crystal	space group	system	functional	remark	result
cubic InP	F-43m, cubic	In on the P site (In_P), M_tot = 2 μ_B at q = 0, M_tot = 1 μ_B at q = -1	DD-r2SCAN	such values missed their lab check	0 K emission peak width (FWHM) for capture of a CBM electron by the 0 charge state 0.14 eV; FWHM at 0 K of the luminescence from hole capture by a centre of charge -1 0.15 eV
an NbOI2-type monolayer of TaOBr2	-	relaxed from a polar start	HSE06 on r2SCAN+rVV10 geometries	not checked against measurements; it has no polar well	valence band maximum relative to the vacuum above (at X) -6.085 eV; energy of the conduction band bottom at Y with the top-side vacuum level set to zero -4.225 eV
GaAlSb2	P-4m2	Pt on Al's site, an ordered alloy	r2SCAN+rVV10 with HSE06 band edges	a charge may not be stable; a further charge may be stable	minimum stable charge state -2 e
interstitial Ta in amorphous Ta40W35Si25	-	initially placed in the largest voids and relaxed, averaged over sites	r²SCAN	this method missed its lab check; a learned potential made the glass; other atoms move most in some hops; some hops don't start from their lowest state; the glass settled further at some sites; single hops understate the barrier to diffusion	migration barrier of the lowest-energy single hop, relative to its starting site 1.55 eV
interstitial Rh in amorphous ZrSiO4	-	q = +2 e, Fermi level in mid-gap, arithmetic mean over the global-minimum sites of the cells	HSE06 on r2SCAN geometries	not checked against measurements; a learned potential made the glass	E_sol (ref. free Rh atom) -2.87 eV
bare W(110) surface	-	C atom (bonded to H and 2 C, and to 2 W of the surface) of intact adsorbed Mo(C6H6)2, adsorbed at a surface density of 0.88 × 10¹⁴ per cm²	r2SCAN+rVV10	partly dissociated, with a bond stretched by over 18%	length of the C–H bond 1.10 angstrom; shortest C-C bond distance 1.47 angstrom; maximum bond distance r_max(C–C) 1.49 angstrom; shortest C–W bond length to the surface 2.44 angstrom; max. C-W bond length (adsorbate-substrate) 2.45 angstrom; height along the surface normal, measured from the adsorbate-free slab's topmost heavy atom 2.0 angstrom
Ge4Se3S	P-1	Sn on Ge's site, an ordered alloy, on the 2i site with 1 S + 2 Se neighbours at a mean 2.53 Å	r2SCAN+rVV10 with HSE06 band edges	-	only stable charge state 0.00 e
4-atom Mo cluster on the bare m-ZrO2(-111) surface	-	not reacted with the substrate	HSE06+D3(BJ)//r2SCAN+rVV10	the same calculation in r2SCAN+rVV10 missed its lab check; the program warned about an electronic state	energy of the heaped or upright form relative to the flat-lying form 0.34 eV
NH3* → NH2* + H* step on the (10-15) facet of Ru precovered with 1.2 DMBD per nm²	-	1.69 nm² cell, dmbd: 2,3-dimethylbutadiene	optB88-vdW//rev-vdW-DF2	not checked against measurements	ΔE of reaction with adsorbates at infinite separation -0.72 eV
reaction of NH2OH with Si2H6 in water to give SiH2(ONH2)(SiH3) and H2	-	1 M in pure H2O, no dissociation, no explicit solvent waters	DLPNO-CCSD(T)/CBS//B3LYP-D4 plus ωB97M-V/SMD solvation	checked against only a few measurements	Gibbs free energy of reaction at 25 °C -40.4 kJ/mol
clean Cu2O(111) surface	-	etch step *Cu + *OH + HCl(g) → *Cu-Cl + H2O(g) (HCl turning OH into H2O; once the site has reacted with 1 HCl), A_cell = 1.24 nm²	HSE06-D3(BJ)//r2SCAN+rVV10	other bonds change too; the surface is metastable, as it has a lower form	calculated E_LUMO − E_HOMO of the reacted thin slab (surface states counted, any gas product removed) 1.01 eV; vacuum-referenced energy of the slab's highest occupied state after reaction and desorption of any volatile product -6.01 eV; lowest unoccupied energy level of the slab relative to vacuum after the reaction step and removal of any gaseous product -5.00 eV
Al2O3 on 4H-SiC(0001)	-	O atom (bonded to 1 H at 0.96 Å and 2 Al at 1.82 to 1.98 Å; bonded to the added H; 3.2 Å into the amorphous Al2O3 from the interface at the Si face (0001) of 4H-SiC) at interstitial H (charge +1; 4.0 Å into the amorphous Al2O3 from the interface at the Si face (0001) of 4H-SiC) in a stack	HSE06 ΔSCF	atoms' shifts narrowly missed their lab check; one small model of the interface	ΔEB(O 1s) relative to the same atom in the defect-free system 3.61 eV
In-Ga-Zn oxide (amorphous, 10:1:1 metal atomic ratio)	-	O atom (of a hydroxyl; neighbours Zn at 2.09 Å (which has 5 O), In at 2.20 Å (6 O), In at 2.29 Å (5 O); H at 0.969 Å; 0.97 Å from the defect) at interstitial H (charge -1; as a hydroxyl; nearest metals Zn at 2.5 Å, In at 2.6 Å, In at 2.8 Å, In at 2.9 Å and In at 3.3 Å)	r²SCAN	such values missed their lab check; a learned potential made the glass; it may ionize in a larger cell; metals trap two of the electrons, and in HSE06 such forms are almost never as stable as charge +1	¹⁷O quadrupolar coupling constant C_Q -6.54 MHz; quadrupolar asymmetry parameter ηQ 0.35
atomically adsorbed iodine on Cl-covered Mo3Si(110) (Si-terminated, initial Cl coverage 8.9 per nm²)	-	slab cell with a surface area of 1.35 nm²	RPBE//rev-vdW-DF2	the same calculation in rev-vdW-DF2 missed its lab check on clean surfaces; the layer rearranges into a higher form than its reference, and a lower one may exist	E_ads (negative if bound) -0.03 eV; coverage-induced change in adsorption energy from the clean surface (positive if weaker) 1.99 eV
α-cristobalite SiO2(101) surface with a single-silanol density of 4.9 nm⁻²	-	reaction O-SbI2* + H2O → O-SbI(OH)* + HI (co-reactant's ligand exchange; following O-H* + SbI3 → O-SbI2* + HI; the grafted Sb is bonded to one O of the surface), in-plane supercell area 1.63 nm²	transition-state theory on HSE06-D3(BJ)//r2SCAN+rVV10	r2SCAN+rVV10 missed its lab check on barriers; a lower path may exist; the products lie above the transition state	log10 of the reaction rate per free site in s⁻¹ from the gas at 1 Torr and 100 °C -4.1; log10 of the reaction rate per free site in s⁻¹ from the gas at 1 Torr and 200 °C -3.0; log10 of the reaction rate per free site in s⁻¹ from the gas at 1 Torr and 300 °C -2.3; log10 of the reaction rate per free site in s⁻¹ from the gas at 1 Torr and 400 °C -1.8; log10(k/s⁻¹) from the adsorbed state at 100 °C -2.1; log10(k/s⁻¹) from the adsorbed state at 200 °C 0.8
lone Ge ad-atom on Rh(110)	-	-	r2SCAN+rVV10	not checked against measurements; the slab's magnetism may be an artefact	adatom binding energy relative to the free atom (negative = bound) -5.991 eV
3C-SiC	F-43m, cubic	vacancy on the C sublattice (V_C), M_tot = 0 μ_B at q = +2, M_tot = 1 μ_B at q = +1	r²SCAN	from an extrapolated curve; such barriers missed their lab check, and real ones can be far lower	electron capture barrier Eb (classical, CCD, initial charge state q = +2) 0.00 eV; Marcus barrier for conduction-band electron capture by the +2 charge state 0.00 eV; Marcus barrier height for hole trapping at the defect with charge +1 0.32 eV
InAlP2	P-4m2	interstitial Cr	DD-RSH-CAM	a lower state may be missing; a further charge may be stable; this method missed its lab check	max. stable charge state q 2 e; minimum stable charge state 0.00 e
(111) surface of germanium with every outermost atom terminated by a single fluorine atom	-	etch step (*Ge)GeF3 + H2O(g) → *GeH + GeF3(OH)(g) (H2O breaking the last Ge-Ge back bond; once the site has reacted with 2 F2), A_cell = 1.25 nm²	r2SCAN+rVV10	this method missed its lab check on barriers; a higher saddle may lie on the way; an adsorbed atom starts beneath the surface; may include the relief of strain in an etched pit; other bonds change too	reverse barrier from the adsorbed products 0.68 eV
the aqueous cleavage of the Hf-O bond of HfF3-OSi(OH)3 (a cluster model of a silicate of Hf) by OH⁻	-	3 further explicit waters, etchant at 1 mol/L, hydrolysis	LC-ωPBE-D3(BJ)/SMD//B3LYP-D4	this method missed its lab check; the metal has fewer neighbors than in many solids, so may react far more easily than its film; the metal may hold too few waters; ωB97M-V's barriers on metals are below measured ones; forms with a further bridge, which can be much lower, were left out	Gibbs free energy barrier at 25 °C (largest rise from the reactants or any preceding minimum) 50.4 kJ/mol; log10 k (Eyring, per bond, k in s⁻¹, 25 °C, 1 M etchant) 4.0
gaseous tBuCHO	-	name: 2,2-dimethylpropanal	binary-encounter-Bethe (BEB) theory on G0W0 levels//ωB97X-D3(BJ)	not checked against measurements	⟨σ_ion v⟩ for Maxwellian electrons at kT_e = 2 eV 1.9e-16 m³/s; ⟨σ_ion v⟩ for Maxwellian electrons at kT_e = 3 eV 2e-15 m³/s; ⟨σ_ion v⟩ for Maxwellian electrons at kT_e = 5 eV 1.5e-14 m³/s; ⟨σ_ion v⟩ for Maxwellian electrons at kT_e = 10 eV 9.2e-14 m³/s
bare monoclinic HfO2(001)	-	Al atom (in C4H10Al; bonded to 2 C, and to 2 O of the surface) of reacted AlEt3 (split into C4H10Al (on Hf and O) and C2H5 (on Hf)), coverage 0.95 per nm²	r2SCAN on r2SCAN+rVV10 geometries	the surface is metastable, as it has a lower form; other products may be lower	Bader charge on Al in the ground state 2.36 e; Al Bader charge (core-hole state, incl. hole charge) 2.53 e; ΔN_Bader of the adsorbate (core-hole state minus ground state, overestimates charge transfer) 0.30
clean MgO(100) surface	-	one impact of a neutral 25 eV Ar atom, incident along the normal, aimed at a point 0.1 Å from the middle of the widest gap between the top atoms, on a line that passes 1.40 Å from O at the top and 1.45 Å from Mg at the top, slab at 0 K, depths below the host's highest atom, negative above it	r2SCAN molecular dynamics	one trajectory, not a mean	depth of the incident particle at 1.2 fs -3.77 angstrom; depth of the incident particle at 7.1 fs -3.12 angstrom; depth of the incident particle at 13 fs -2.47 angstrom; depth of the incident particle at 19 fs -1.82 angstrom; depth of the incident particle at 25.5 fs -1.18 angstrom; depth of the incident particle at 28.6 fs -0.93 angstrom
bixbyite In2O3	Ia-3	Au on In's site, charge +1, spin 1/2, on the In site with 6 O at a mean 2.18 Å, about Ci symmetry, nucleus: In with 6 O at 2.12 to 2.27 Å, 3.38 Å from the atom with the most spin, mean of 2 alike	HSE	this charge is never the stable one	net unpaired spin inside the atomic Voronoi polyhedron -0.001 electrons; site-projected net spin of s character (PAW sphere) -0.002 electrons; PAW-sphere p spin population of the atom -0.001 electrons
In-Ga-Zn oxide (amorphous, 3:1:1 metal atomic ratio)	-	O atom (bonded to 3 In; 3.34 Å from the defect) at an O vacancy (charge +2; the missing O was bonded to 2 In and 1 Ga; nearest metals Ga at 2.1 Å, In at 2.2 Å, In at 2.3 Å, In at 3.1 Å and Zn at 3.4 Å)	r²SCAN	such values missed their lab check; a learned potential made the glass; the sign means little, as η is near 1	¹⁷O quadrupolar coupling constant C_Q 3.77 MHz; quadrupolar asymmetry parameter ηQ 0.93
orthorhombic Sb2Se3	Pnma	N on Se's site, on the 4c site with 3 Sb neighbours at a mean 2.87 Å	DD-RSH-CAM	a further charge may be stable; this method missed its lab check	minimum stable charge state -1 e
gaseous Si(OH)3(OEt)	-	name: ethoxytrihydroxysilane	G0W0@ωB97X-D3(BJ)//ωB97X-D3(BJ)	-	EB of occupied level 7 (numbered from the HOMO, degenerate levels grouped) 13.7 eV; EB of occupied level 8 (numbered from the HOMO, degenerate levels grouped) 14.0 eV; EB of occupied level 9 (numbered from the HOMO, degenerate levels grouped) 14.2 eV; EB of occupied level 10 (numbered from the HOMO, degenerate levels grouped) 15.1 eV; EB of occupied level 11 (numbered from the HOMO, degenerate levels grouped) 16.2 eV; EB of occupied level 12 (numbered from the HOMO, degenerate levels grouped) 16.7 eV
clean niobium (110) surface	-	ordered monolayer of the phosphonic acid C4H11O3P (R-PO(OH)2 → RPO3H* + ½ H2, R = butyl), 4.34 molecules/nm², 1 per cell	optB88-vdW on rev-vdW-DF2 geometries	not checked against measurements; noisy by about 0.05 eV	WF of the uncoated surface 4.71 eV
InGaZnO4	P2/m	Mn on Ga's site, Ga and Zn ordered in rows, charge -1, spin 5/2, about Cs symmetry, nucleus: O with 2 Zn at 1.93 Å, 1 Ga at 2.01 Å and 1 Mn at 2.06 Å, 2.06 Å from the atom with the most spin	DD-PBE0 on HSE06 geometries	-	¹⁷O A_iso -7.55 MHz; ¹⁷O dipolar hyperfine coupling T (A∥ = a_iso + 2T) -0.94 MHz; ¹⁷O nuclear quadrupole coupling e²Qq/h 1.24 MHz; net unpaired spin inside the atomic Voronoi polyhedron 0.068 electrons
Zr at the coincidence interface of Cu(111) with Ta-terminated rock-salt TaN(111)	-	one solute atom per 0.72 nm², matched at 13:9 surface cells, rotated by 13.9°, TaN strained by -2.3% and -2.3%	r²SCAN	this method missed its lab check; an idealized interface, with no sites tried inside the TaN; the partner has distorted; the conductor would break within itself first	ΔW_sep per solute atom (Rice-Wang), solute on the Cu fracture surface, negative for embrittlement 0.00 eV; ΔW_sep (solute on the Cu fracture surface) 0.00 J/m2
gaseous Se(iPr)2	-	name: diisopropylselenium	binary-encounter-Bethe (BEB) theory on Hartree-Fock orbitals with an ωB97M-V threshold	this method missed its lab check	total electron-impact ionization cross section at the peak 20.5 Å²
2H-AlN	-	O substituting for N adjacent to Si substituting for Al (O_N–Si_Al), charge +1, spin 1/2, about Cs symmetry, nucleus: Al with 4 N at 1.87 to 1.92 Å, 3.02 Å from the atom with the most spin, mean of 2 alike	r2SCAN on HSE06 geometries	this charge is never the stable one	quadrupole coupling constant CQ(²⁷Al) 4.07 MHz; net unpaired spin inside the atomic Voronoi polyhedron 0.013 electrons